According to DFT-r2SCAN, CoCN$_{2}$ (P6$_{3}$/mmc) (at 300 K) has a κ$_{ph}$ ∥ a of 8.6 W/m·K, a κ$_{L}$ along b of 8.6 W/m·K and a lattice thermal conductivity κ$_{l}$ in the c direction of 12 W/m·K.
According to r²SCAN+U, szomolnokite (FeSO$_{4}$·H$_{2}$O) (at 300 K) has a κ$_{ph}$ ∥ a of 4.0 W/m·K, a κ$_{L}$ along b of 3.4 W/m·K and a lattice thermal conductivity κ$_{l}$ in the c direction of 3.2 W/m·K.